Simulation summary

1. Co atom inserted into amorphous GeO2, mean of per-cell minimum-energy sites: r2SCAN+rVV10 on r2SCAN geometries (remark: not checked against measurements; a learned potential made the glass) transition level above valence band (+2/0) 2.23 eV
2. ordered Mg0.5Zn0.5O (Pmc21), Ce replacing Zn, alloy with an ordered atomic arrangement: G0W0 from r2SCAN + r2SCAN relaxation energies (remark: less sure for a partly filled d or f shell; an unsure finite-size correction; the host's gap may be too narrow; a doubtful quasiparticle; not converged with the cell's size; not checked against measurements) transition level above valence band (+2/+1) 2.07 eV